Simulation summary

Crystal  Symmetry  System  Method  Result
Cd₃S₂Te  Cm, no. 8  +1.5% (001) biaxial strain  hybrid DFT (HSE06)  unit-cell parameter a 7.593 Å; lattice constant b 13.16 Å; unit-cell parameter c 7.421 Å; density 5.038 g/cm3; average nearest-neighbor distance ⟨d_NN⟩ 2.608 Å; shortest S–neighbor distance in the first coordination shell 2.542 Å
LaAlSiO₅  C2/c, no. 15  -  DFT (r2SCAN)  unit-cell parameter a 6.594 Å; lattice constant b 8.784 Å; unit-cell parameter c 6.771 Å; density 4.967 g/cm3; average nearest-neighbor distance ⟨d_NN⟩ 1.762 Å; conventional-cell β 110.9 °
SnNS3  R-3  -  r2SCAN+rVV10  unit-cell parameter a 5.657 Å; unit-cell parameter c 21.63 Å; density 3.805 g/cm3; average nearest-neighbor distance ⟨d_NN⟩ 1.898 Å; shortest N–neighbor distance in the first coordination shell 1.694 Å; maximum distance from N to its first-shell neighbors 1.694 Å
RaSb₂O₆  P3̄1m, no. 162  -1.5% (0001) biaxial strain  hybrid DFT (HSE06)  unit-cell parameter a 5.254 Å; unit-cell parameter c 6.060 Å; density 6.481 g/cm3; average nearest-neighbor distance ⟨d_NN⟩ 2.072 Å; shortest Sb–neighbor distance in the first coordination shell 1.984 Å; maximum distance from Sb to its first-shell neighbors 1.984 Å